Computed values

Formula  Symmetry  Theory  Minimum direct band gap (evGW0) [eV]  expt.
chalcopyrite BeGeP$_2$  -  evGW0 from r2SCAN  2.17  -
rhombohedral yttrium sulfide  R$\bar{3}$m  evGW0 from r2SCAN  4.42  Y2S3 (monoclinic, P21/m): band gap 2.58 eV